Computed values

MoSi2, step running along the [001] direction on the (110) facet, C11b structure, unreconstructed, monolayer-high step; DFT (PBEsol) (remark: the same calculation in r2SCAN+rVV10 missed its lab check; not converged with the slab's thickness or the k-mesh); ratio of step energies (this one's per length to that of the step along [1-10]) 4.31